RbMnP3O9 (Pnma) was studied in r²SCAN+U, where its field gradient Vzz (Rb) equals 3.58 ×10²¹ V/m², its field gradient's asymmetry (Rb) equals 0.83, its quadrupole coupling size (Rb) equals 11.6 MHz, its highest NQR line (Rb) equals 6.41 MHz, its field gradient Vzz (Mn) equals -0.69 ×10²¹ V/m² and its field gradient's asymmetry (Mn) equals 0.71.

Within r²SCAN, Ge4 La2 Pd3 Sc1 (P-4m2, #115) is found to have an electrons per atom (filled shells, Pd 4d) of 9.2, a band centre from the Fermi level (filled shells, Pd 4d) of -3.52 eV, an electrons per atom (filled shells, Ge 4s) of 1.4, a band centre from the Fermi level (filled shells, Ge 4s) of -8.51 eV, an electrons per atom (filled shells, Ge 4p) of 2.9 and a band centre from the Fermi level (filled shells, Ge 4p) of -2.67 eV.

Within HSE06, C24H18Cu2I2N4O3 (C2, #5) is found to have a computed least direct gap of 2.38 eV, a computed band gap with spin-orbit coupling of 2.30 eV and a computed least direct gap with spin-orbit coupling of 2.30 eV.

Ag2CoCl4 (I-42m) was studied in r²SCAN+U+rVV10, where its mean Bader charge (Ag) equals 0.61 e, its mean Bader charge (Co) equals 1.22 e and its mean Bader charge (Cl) equals -0.61 e.